DFT results

bixbyite indium(III) oxide, Sn substituting for In, In(S6) site, q = +1 by GGA-PBEsol → Sn–O distance to the 6 nearest O neighbors 2.10 Å, radial force constant k_r between Sn and each of its 6 nearest O neighbours 6.0 eV/Å²
alpha-aluminum oxide (R-3c), Sn substituting for Al, charge state -1 by HSE → Sn–O distance to the 3 nearest O neighbors 2.14 Å, radial force constant k_r between Sn and each of its 3 nearest O neighbours 7.4 eV/Å², tin–oxygen separation for the 4th to 6th closest neighbouring oxygen atoms 2.39 Å, Sn–O stretching force constant for the 4th to 6th nearest O atoms 1.1 eV/Å²
wurtzite zinc(II) oxide (P6_3mc), Sn substituting for Zn, charge state +2 by GGA-PBEsol → Sn–O distance to the 3 nearest O neighbors 1.98 Å, radial force constant k_r between Sn and each of its 3 nearest O neighbours 14.6 eV/Å², Sn–O distance (4th nearest O atom) 2.00 Å, bond-stretching force constant k between Sn and its 4th closest O atom 13.5 eV/Å²
monoclinic HfO2 (P21/c), Sn on Hf's site, neutral by r²SCAN → Sn–O distance (7th nearest O atom) 2.35 Å, bond-stretching force constant k between Sn and its 7th closest O atom -1.3 eV/Å²